Calculated properties

Task: estimate the r²SCAN, contact part result for awaruite (Ni₃Fe) (element: Fe).
Answer: contact hyperfine field at Fe 10.9 T